Task: estimate the r²SCAN+D3(BJ) result for C2Cl3N (space group P21/c) (at 1.5 GPa).
Answer: mean electron effective mass 1.46 electron masses

Task: estimate the r2SCAN result for barium palladium sulfide (BaPdS₂) (space group Cmcm) (-3% biaxial strain parallel to (001), zero out-of-plane strain).
Answer: mean electron effective mass 0.54 electron masses

Task: estimate the HSE06+D3 result for HfZrSeO₅ (space group Pm) (uniaxial strain ∥ [010]: -1%) (remark: doubtful: the differences between the cells may be largely numerical noise or rounding).
Answer: mean electron effective mass 0.57 electron masses

Q: What does HSE06 give for Al2STe2 (space group Imm2)?
A: The mean electron effective mass is 0.35 electron masses.

Q: What does rev-vdW-DF2 give for C₂₆H₁₀F₄S₄ (space group P2₁/c) (at 0.5 GPa)?
A: The mean electron effective mass is 8.65 electron masses.

Task: estimate the r2SCAN result for Ag₃AsO₃ (space group R3c).
Answer: mean electron effective mass 1.01 electron masses

Q: What does r²SCAN+rVV10+SOC give for C₁₆H₁₁IO (space group P1) (remark: doubtful)?
A: The mean electron effective mass is 4.61 electron masses.

Task: estimate the TASK result for InAlPSb (space group P-4m2).
Answer: mean electron effective mass 0.15 electron masses

Q: What does PBEsol give for titanium platinum nickel silicide (Ti₂PtNiSi₂) (space group R3m) (remark: doubtful: two programs disagree under PBEsol)?
A: The mean electron effective mass is 2.73 electron masses.

Task: estimate the EV93 result for sulfur dioxide (SO₂) (space group Aea2) (at 6 GPa).
Answer: mean electron effective mass 1.79 electron masses

Task: estimate the r2SCAN result for methane (CH₄) (space group I4̄3m) (at 0.5 GPa).
Answer: mean electron effective mass 0.63 electron masses

Task: estimate the HSE06 result for C₂₆H₁₈N₄Ni (space group Cmc2₁).
Answer: mean electron effective mass 1.68 electron masses

Experiment gives unstrained SiC (α, wurtzite, P63mc) an electron mass of 0.6 m_e.
Q: What does r2SCAN give for 36H-silicon carbide ([0001], [112̄0] shear strain component = +6.75%)?
A: The mean electron effective mass is 0.55 electron masses.

Task: estimate the TASK result for Fr2SnH6 (space group P-3m1).
Answer: mean electron effective mass 0.37 electron masses

Task: estimate the LDA result for Os₄Si₃Ge₃ (space group C222) (remark: doubtful).
Answer: mean electron effective mass 1.73 electron masses

Q: What does PBEsol+D3(BJ) give for C₆H₂B₂Cl₂O₄ (space group P1̄) (at 1 GPa) (remark: doubtful)?
A: The mean electron effective mass is 1.76 electron masses.

Q: What does TASK give for BaCaNH (space group P6₃mc) (uniaxial strain ∥ [0001]: +1.2%)?
A: The mean electron effective mass is 2.72 electron masses.

Task: estimate the HSE06 result for potassium lithium chromium oxide (KLiCrO₄) (space group I4̄) ((001) in-plane biaxial strain of -1%).
Answer: mean electron effective mass 4.14 electron masses

Q: What does r2SCAN give for chalcopyrite AgGaS2 (space group I-42d) (+1.6% biaxial strain in the (110) plane, other dimensions held)?
A: The mean electron effective mass is 0.17 electron masses.

Task: estimate the LDA result for C₉H₁₄Cl₆N₂O₄ (space group P2₁).
Answer: mean electron effective mass 3.57 electron masses

When GaCuS2 (I-42d) is measured, the electron mass is 0.13 m_e (phase-shift-difference).
Task: estimate the r2SCAN result for GaCuS2 (space group R-3m).
Answer: mean electron effective mass 0.31 electron masses

Task: estimate the MS1 result for Lu2S3 (space group R-3m) (-1% biaxial strain in the (0001) plane).
Answer: mean electron effective mass 0.59 electron masses

Task: estimate the r2SCAN result for BaSiO3 (space group P212121) (at 3 GPa).
Answer: mean electron effective mass 0.43 electron masses

Task: estimate the PBEsol result for sodium lanthanum indium iodide (NaLaIn₂I₆) (space group R3) (remark: doubtful).
Answer: mean electron effective mass 3.94 electron masses

Task: estimate the mBJ result for lead-tin yellow type I (Pb₂SnO₄) (space group I4/mmm) (at 3 GPa).
Answer: mean electron effective mass 0.48 electron masses

Q: What does PBEsol give for AgAlSiTe₄ (space group I4̄) (+2.4% axial strain along [001] at fixed cross-section)?
A: The mean electron effective mass is 0.41 electron masses.

Q: What does PBEsol give for Li₂CsICl₂ (space group I4̄2m)?
A: The mean electron effective mass is 0.39 electron masses.

Q: What does r²SCAN+D3(BJ)-ATM give for Sr₄ZnCdSi₄O₂S₁₂ (space group P4̄) (uniaxial strain ∥ [100]: +2%)?
A: The mean electron effective mass is 0.40 electron masses.

Q: What does r2SCAN give for lutetium gallium aluminum phosphide (LuGa₂Al₄P₇) (space group Imm2) (at 2 GPa)?
A: The mean electron effective mass is 1.94 electron masses.

Task: estimate the vdW-DF2 result for silver zinc chloride (Ag₂ZnCl₄) (space group Aem2).
Answer: mean electron effective mass 0.35 electron masses

Task: estimate the r2SCAN result for cesium rhodium oxide (Cs₄RhO₄) (space group C2/m) (remark: doubtful).
Answer: mean electron effective mass 3.05 electron masses

Q: What does MS2 give for potassium ruthenium aluminum hydride (KRuAlH₆) (space group P312)?
A: The mean electron effective mass is 0.92 electron masses.